compound & space group & system & theory & electron mobility μ_n in the solar cell [cm²/(V s)] & hole mobility in the cell [cm²/(V s)] \\
\hline
Ca₂PbTe₃ & Immm & light: 638, lifetime: 1, gap: G0W0, bands: semilocal & AMSET (on r2SCAN's bands) & 52.3 & 60.6 \\
ZnIn₂P₂Te & Pmn2₁ & - & AMSET (on r2SCAN's bands) & 1510.7 & 150.2 \\